Computed values

HfZr2TiO8 (Cmm2)
functional: SCAN
remark: doubtful: it includes the strain energy of another functional's geometry
formation energy: -3.70 eV/atom